Simulation summary

Q: What does EAM (force field) give for AgCuAl6 [No. 123] ((001) plane strained biaxially by +0.8%)?
A: The volume is 16.2 Å³ per atom.

Task: estimate the GW (G0W0@PBE) result for ordered In0.25Ga0.75Se [No. 156].
Answer: calculated band gap 1.47 eV